Formula & Symmetry & Theory & Result \\
\hline
SnNi$_4$Mg & F$\bar{4}$3m & r2SCAN & V$_{zz}$(Mg) 0.00 ×10²¹ V/m²; V$_{zz}$(Ni) -4.25 ×10²¹ V/m²; Ni-site field-gradient asymmetry parameter 0.00; absolute value of the nuclear quadrupole coupling constant of nickel 16.7 MHz; Ni NQR frequency ν$_{NQR}$ (highest line) 8.33 MHz; V$_{zz}$(Sn) 0.00 ×10²¹ V/m² \\
Zn$_6$Pd$_6$Y & Immm & r2SCAN & V$_{zz}$(Y) 2.79 ×10²¹ V/m²; Y-site field-gradient asymmetry parameter 0.03 \\
Ag$_3$F$_4$ & I$\bar{4}$2d & r2SCAN & V$_{zz}$(F) 7.96 ×10²¹ V/m²; F-site field-gradient asymmetry parameter 0.50 \\
RaOHCl & Pnma & r2SCAN & V$_{zz}$(H) 4.28 ×10²¹ V/m²; H-site field-gradient asymmetry parameter 0.02; absolute value of the nuclear quadrupole coupling constant of hydrogen 0.296 MHz; H NQR frequency ν$_{NQR}$ (highest line) 0.223 MHz; V$_{zz}$(Cl) -1.09 ×10²¹ V/m²; Cl-site field-gradient asymmetry parameter 0.34 \\
ZrNiTeO$_6$ & P$\bar{3}$1c & r²SCAN+U & V$_{zz}$(Ni) -0.30 ×10²¹ V/m²; Ni-site field-gradient asymmetry parameter 0.00; absolute value of the nuclear quadrupole coupling constant of nickel 1.19 MHz; Ni NQR frequency ν$_{NQR}$ (highest line) 0.595 MHz; V$_{zz}$(Zr) 10.9 ×10²¹ V/m²; Zr-site field-gradient asymmetry parameter 0.00 \\
RhPd3Cu12 & P4/mmm & r2SCAN & V$_{zz}$(Rh) -2.24 ×10²¹ V/m²; Rh-site field-gradient asymmetry parameter 0.00 \\
LaLiCs$_2$I$_6$ & P$\bar{3}$m1 & r²SCAN+rVV10 & V$_{zz}$(I) -5.46 ×10²¹ V/m²; I-site field-gradient asymmetry parameter 0.63; absolute value of the nuclear quadrupole coupling constant of iodine 90.8 MHz; I NQR frequency ν$_{NQR}$ (highest line) 25.5 MHz \\
In$_3$Mg & Pm$\bar{3}$m & r2SCAN & V$_{zz}$(Mg) 0.00 ×10²¹ V/m²; V$_{zz}$(In) 3.29 ×10²¹ V/m²; In-site field-gradient asymmetry parameter 0.00; absolute value of the nuclear quadrupole coupling constant of indium 61.3 MHz; In NQR frequency ν$_{NQR}$ (highest line) 10.2 MHz \\